Simulation summary

Compound, Space group, System, Method, Remark, Result
diamond cubic Si, No. 227, "B substitutional neighboring an interstitial C atom (B_{Si}–C_{i}), charge +1, C3v symmetry, local vibrational mode: the 2nd highest of 2", r²SCAN, the structure may be metastable in r2SCAN, harmonic wavenumber ν̃ 620 cm⁻¹; harmonic wavenumber for a supercell of 64 lattice sites with single-k-point sampling 621 cm⁻¹; harmonic wavenumber ν̃ with the defect's carbon-12 atom replaced by carbon-13 610 cm⁻¹; mode wavenumber in the harmonic approximation (defect B as B-10 rather than B-11) 626 cm⁻¹; harmonic LVM frequency ω with one ³⁰Si instead of ²⁸Si at a distance of 1.91 Å from the defect B atom 613 cm⁻¹
an O vacancy near the interface of amorphous HfO2 on monolayer WSe2, -, "3.5 Å into the amorphous HfO2 from interface 2, at a site bonded to 4 Hf", HSE06+D3(BJ), one site in one model; one charge is only metastable; a lower structure may be missing; this method missed its lab check; includes rebonding, "mass-weighted atomic displacement on charge capture or emission, ΔQ (+2/0) 12.7 amu^½ Å"
gas-phase electron-impact dissociative ionization e + PI3 → PI2⁺ + I + 2e, -, -, ωB97M-V//ωB97X-D3(BJ), not checked against measurements, 0 K thermochemical threshold energy 9.93 eV
silicon incorporated at one aluminum lattice site in the surface plane of Al-terminated gamma-phase TiAl(110), -, 4-atom cell indexing, r2SCAN+rVV10 on rescaled rev-vdW-DF2 geometries, the same calculation in rev-vdW-DF2 missed its lab check on pure metals; the slab may have a lower magnetic state, "substitution energy E_sub (Si on the Al site, elemental solid reference states) -0.44 eV; energy of the impurity at this site relative to the same kind of site 5.5 Å deep (negative means more stable here) -0.08 eV"
amorphous 2:1:1 indium-gallium-zinc oxide, -, "O atom (neighbours In at 2.01 Å (which has 4 O), In at 2.09 Å (5 O), In at 2.12 Å (5 O)), defect-free, melt-quenched sample 1, broadened by 1 eV, energy scale aligned to the experimental peak of ZnO", r2SCAN with half a core hole, such values missed their lab check; a learned potential made the glass, O K-edge absorption onset at a cross section of 0.25 Mb 531.11 eV; O K-edge absorption centroid position in the 528–548 eV window 538.38 eV; O K-edge XANES peak energy (peak 1 of 3) 532.6 eV; O K-edge photoabsorption peak location (no. 2 of 3) 535.8 eV; O K-edge XAS peak energy E_peak (3rd of 3) 537.9 eV
Cu(111) with adsorbed CH3C(CH2)O, -, -, rev-vdW-DF2, -, nearest-neighbour C_ads–Cu_surf distance 2.20 Å; nearest-neighbour O_ads–Cu_surf distance 2.11 Å; largest C-H bond length inside the adsorbate 1.10 Å; max. C-C bond length (adsorbate) 1.50 Å; C–O bond distance in the adsorbate 1.31 Å
H-terminated Ge(110), -, "neutral C atom on Ge's site, in-plane supercell area 1.36 nm²", RPBE//r2SCAN+rVV10, r2SCAN+rVV10 missed its lab check, "surface segregation energy from the 6th atomic layer, negative if favorable -1.50 eV; 6th-to-2nd-layer segregation energy, negative when segregation is favoured -0.34 eV; subsurface segregation energy from layer 6 to layer 3, negative if favored -0.08 eV; segregation energy from layer 6 to layer 4, negative if favorable -0.03 eV"
a-HfO2 slab with 6.7 surface OH per nm², -, "(cyclopentadienyl)tris(dimethylamido)hafnium adsorbed on a full inhibitor layer of methanesulfonic acid (bound by MeSO3H + OH* → CH3SO3* + H2O; 4.2 per nm²), less one molecule per cell,, in-plane cell area 1.19 nm²", transition-state theory on HSE06-D3(BJ)//r2SCAN+rVV10, not checked against measurements; one patch of a glass that a learned potential made; the reference layer relaxed to a lower form; with estimated vibrations, Arrhenius activation energy for molecular desorption (250 °C) 0.94 eV; log10 of the molecular desorption rate constant in s⁻¹ at 150 °C 7.9; log10 of the molecular desorption rate constant in s⁻¹ at 250 °C 10.1; log10 of the molecular desorption rate constant in s⁻¹ at 350 °C 11.5
hydroxylated anatase TiO2(001) with 4.7 terminal OH/nm², -, "reaction OH* + aniline → NHPh* + H2O (surface group's replacement), in-plane supercell area 1.28 nm²", r2SCAN+rVV10, not checked against measurements; the barrier may be largely the molecule's release from another site, "activation barrier relative to the adsorbed state 1.13 eV; apparent barrier referenced to separated reactants 0.05 eV; barrier for the back reaction of the adsorbed products 0.09 eV; energetic span δE, max(E_j − E_i) with state j after state i, desorption included 1.49 eV"
clean (0001) facet of Ru, -, "reaction Ru(EtCp)(NC4H4) → Ru(EtCp)* + NC4H4* (Ru(EtCp)(NC4H4) = (ethylcyclopentadienyl)(pyrrolyl)ruthenium) at a full inhibitor layer of acetylacetone (enol) (bound by Hacac → C5H7O2* + ½ H2; 2.5 per nm²), less one molecule per cell,, 1.57 nm² supercell, gas pressure 10 Pa", transition-state theory on r2SCAN+rVV10, "not checked against measurements; the inhibitors move aside, over an unknown barrier; with estimated vibrations", "Arrhenius activation energy E_a with the adsorbed state as initial state, T = 250 °C 0.62 eV; log10 of the attempt frequency for reaction from the adsorbed state in s⁻¹ at 250 °C 13.1; log10(k/s⁻¹) from the adsorbed state at 250 °C 7.1; decadic logarithm of the reverse reaction rate constant, k in s⁻¹, at 250 °C 7.3; log10(r_fwd / s⁻¹) per site at 250 °C, reverse reaction neglected 4.2"
a-InGaZnO (In:Ga:Zn = 10:1:1) with one O atom replaced by Cl, -, "n-type limit (E_F at the CBM), references ½Cl2 and ½O2", r²SCAN, "a learned potential made the glass; not checked against measurements; the sites that gave a value needn't be typical; some sites trap no further electrons; some of its traps are shallow in r2SCAN, and may ionise in a larger cell", "std. dev. of formation energy over sites, q = -1 0.66 eV"
elementary step *H2O + *O → 2 *OH over Rh(211), -, -, optB88-vdW//rev-vdW-DF2, "the same calculation in rev-vdW-DF2 missed its lab check; the barrier may be too low, as DFT didn't follow the whole path; a lower minimum lies just before the saddle", E_a relative to separately adsorbed reactants 0.06 eV